Simulation summary

We ran HSE06 on monoclinic RaMn2O3 [C2/m] and found that its lattice constant a is 5.699 Å, its lattice constant b is 10.93 Å and its lattice constant c is 3.663 Å.
We ran PET-OMat-S (machine-learned potential) on tetragonal BaNi2Ga2 [I4/mmm] and found that its lowest optical phonon at the zone centre (negative if imaginary) is 102.3 cm⁻¹.
When a (11-20)-oriented surface of rhombohedral CdIn4P4Se [R3m] (film thickness 8.4 Å) is calculated with HSE12, the calculated band gap is 2.16 eV.
We ran HSE06 on a (110)-oriented surface of monoclinic Ti3Al7 [C2/m] (film thickness 15.0 Å) and found that its density of states within about 0.2 eV of the Fermi level is 0.336 states/eV per atom.
We ran r2SCAN on a (100) film of MgPtIn (about 14 Å thick, with Ga for the outermost In) and found that its density of states within about 0.2 eV of the Fermi level is 0.225 states/eV per atom.
When a (110)-oriented surface of tetragonal Ba2Cd [I4/mmm] (film thickness 8.9 Å) is calculated with r2SCAN+SOC, the density of states within about 0.2 eV of the Fermi level is 1.095 states/eV per atom.
When a (101)-oriented surface of tetragonal Ta5RhPt4 [P4/mmm] (film thickness 11.1 Å) is calculated with r2SCAN+SOC, the density of states within about 0.2 eV of the Fermi level is 0.824 states/eV per atom.
When the neutral scandium self-interstitial in tetragonal Sc4BiSb2 [I-42d] (28-atom host supercell) is calculated with SOGGA, the density of states within about 0.4 eV of the Fermi level is 0.978 states/eV per atom.
We ran r2SCAN on nickel at the palladium position in tetragonal IrRh6Pd [P4/mmm] (1/4 substitution) and found that its density of states within about 0.4 eV of the Fermi level is 1.278 states/eV per atom.
We ran r2SCAN on the (010) surface of Sc5S6 [C2/m] (16.3 Å film) and found that its mean distance to the nearest neighbour is 2.545 Å, its distance between the film's outermost nuclei is 14.93 Å and its shortest distance between two atoms is 2.454 Å.
When a (001)-oriented surface of orthorhombic Nb2MoGe6 [C222] (film thickness 13.4 Å) is calculated with HSE06, the density of states within about 0.2 eV of the Fermi level is 0.441 states/eV per atom.
When monoclinic CaGaI3 [C2/m] is calculated with PBEsol, the hole mass (harmonic mean over directions) is 0.927 m_e, the shear modulus (Hill average) is 6.21 GPa, the Young's modulus (Hill average) is 15.72 GPa, the Poisson's ratio (Hill average) is 0.266 and the longitudinal speed of sound in a polycrystal is 2.160 km/s.
When a (010)-oriented surface of orthorhombic MnBiS2Cl [Pnma] (film thickness 5.7 Å) is calculated with HSE06 (remark: not the ground state), the mean distance to the nearest neighbour is 2.472 Å, the distance between the film's outermost nuclei is 3.983 Å and the shortest distance between two atoms is 2.393 Å.
We ran r2SCAN+SOC on neutral gold on the tin site (site 3 of 4) in trigonal Au7CuSn8 [P-3m1] (relative to the pure elements, supercell of 48 atoms) (remark: doubtful: it includes the strain energy of another functional's geometry) and found that its defect formation energy is 0.41 eV.
When a (100)-oriented surface of orthorhombic AgSn5 [Cmmm] (film thickness 7.5 Å) is calculated with r2SCAN, the work function is 3.99 eV.
When neutral titanium on the tantalum site (site 2 of 2) in rhombohedral TiTa2NbC4 [R3m] (32-atom host supercell) is calculated with PBEsol, the density of states within about 0.4 eV of the Fermi level is 0.325 states/eV per atom.